| Compound | Space group | Theory | Result |
|---|---|---|---|
| O6PbRh2Tl2 | C2/m | DFT-r2SCAN | electron effective mass at 11° from [10−1] 0.45 m_e; electron m* (∥ b) 0.54 m_e; electron effective mass at 22° from [101] 0.78 m_e |
| Na4Fe3AlO8 | P1 | r2SCAN+U | ⟨V_Bader⟩(Na) 8.8 Å3; ⟨V_Bader⟩(Fe) 9.9 Å3; ⟨V_Bader⟩(Al) 3.6 Å3; ⟨V_Bader⟩(O) 18.0 Å3 |
| Zn2Zr5 | C2/c | DFT-r2SCAN | formation enthalpy -0.13 eV per atom |
| BiCu3Se3 | R-3 | DFT-r2SCAN | d_NN(Cu–Se) 2.43 Å; d_NN(Bi–Se) 2.91 Å |
| Ca2IrNZn | P4/mmm | DFT-r2SCAN | absorptive part of the interband relative permittivity at 3 eV 8.7; absorptive part of the interband relative permittivity at 5 eV 3.4 |
| ordered Bi2Te0.5S2.5 | C2/m | r2SCAN+rVV10 | ⟨V_Bader⟩(Bi) 23.5 Å3; ⟨V_Bader⟩(Te) 33.6 Å3; ⟨V_Bader⟩(S) 32.9 Å3 |
| LaSnTe | I4/mmm | r2SCAN+rVV10 | average Bader charge of La 1.60 e; average Bader charge of Sn -0.48 e; average Bader charge of Te -1.12 e |
| AgRuBrCl6 | P1 | r2SCAN+rVV10 | formation enthalpy -0.57 eV per atom |